{"formula": "BaSrNb₂O₆", "sg": "Fm3̄m", "xc": "DFT-PBE", "formation energy [eV per atom]": -2.84}
{"formula": "NaLiTe₂", "sg": "P3m1", "xc": "PBE+D3(BJ)-ATM", "formation energy [eV per atom]": -0.67}
{"formula": "Ru₂Co₂NiSi₁₀", "sg": "Cm", "xc": "AM05", "remark": "doubtful: it includes the strain energy of another functional's geometry", "formation energy [eV per atom]": -0.51}
{"formula": "Ca₄IBr₇", "sg": "Cm", "xc": "DFT-PBEsol", "formation energy [eV per atom]": -2.14}
{"formula": "HgSnNAs", "sg": "P3m1", "xc": "PET-OMAD-S (machine-learned potential)", "formation energy [eV per atom]": 0.44}
{"formula": "PtCu", "sg": "Pm3̄m", "xc": "DFT-r2SCAN", "remark": "doubtful: it includes the strain energy of another functional's geometry", "formation energy [eV per atom]": -0.12}
{"formula": "InSbSe₃", "sg": "C2/m", "xc": "PBE+D3(BJ)", "formation energy [eV per atom]": -0.38}
{"formula": "Pd₈Pb₃Si", "sg": "P6̄m2", "xc": "DFT-PBEsol", "formation energy [eV per atom]": -0.28}
{"formula": "Ti₂VS₄Se₂", "sg": "P3m1", "xc": "PBE+D3(BJ)", "formation energy [eV per atom]": -1.16}
{"formula": "AgSn₈Sb", "sg": "C222", "xc": "DFT-r2SCAN", "remark": "doubtful: it includes the strain energy of another functional's geometry", "formation energy [eV per atom]": 0.18}
{"formula": "TlAlCO", "sg": "P6₃mc", "xc": "MACE-MPA-0 (machine-learned potential)", "formation energy [eV per atom]": -0.24}
{"formula": "Au2BiScO4", "sg": "P-3m1", "xc": "vdW-DF-cx", "remark": "doubtful: it includes the strain energy of another functional's geometry", "formation energy [eV per atom]": -1.52}
{"formula": "Mg₃MnV₈O₁₆", "sg": "Cm", "xc": "PBE+U", "formation energy [eV per atom]": -2.65}
{"formula": "KAsTe₂", "sg": "P4/mbm", "xc": "DFT-PBEsol", "formation energy [eV per atom]": -0.21}
{"formula": "MgZnO₂", "sg": "Cmmm", "case": "Cmmm starting geometry, form 1", "xc": "revPBE", "remark": "doubtful: it includes the strain energy of another functional's geometry", "formation energy [eV per atom]": -1.89}
{"formula": "HgMnSSe", "sg": "R3m", "xc": "DFT-r2SCAN", "remark": "doubtful: it includes the strain energy of another functional's geometry", "formation energy [eV per atom]": -0.49}
{"formula": "Ba2SrTi3O9", "sg": "Pm", "xc": "DFT (LDA)", "remark": "doubtful: it includes the strain energy of another functional's geometry", "formation energy [eV per atom]": -3.56}
{"formula": "Pd₂Co₂GeSi", "sg": "P6̄m2", "xc": "PET-OMat-S (machine-learned potential)", "remark": "not the ground state", "formation energy [eV per atom]": -0.19}
{"formula": "Zn₃S₂Se", "sg": "P6₃mc", "xc": "PET-OMat-S (machine-learned potential)", "formation energy [eV per atom]": -0.77}
{"formula": "Ga₄AsP₃", "sg": "P4̄3m", "xc": "revPBE+D3", "formation energy [eV per atom]": -0.44}
{"formula": "AlGa₄As₅", "sg": "I4̄", "xc": "PET-OMat-S+D3(BJ) (machine-learned potential)", "formation energy [eV per atom]": -0.31}
{"formula": "Sc₂Pd₂Pb", "sg": "P4/mbm", "xc": "WC", "formation energy [eV per atom]": -0.80}
{"formula": "ZrTa3C4", "sg": "Pmmm", "xc": "DFT-r2SCAN", "remark": "doubtful: it includes the strain energy of another functional's geometry", "formation energy [eV per atom]": -0.82}
{"formula": "Ge₂SiN₄", "sg": "Pm", "xc": "PW91", "remark": "doubtful: it includes the strain energy of another functional's geometry", "formation energy [eV per atom]": -0.31}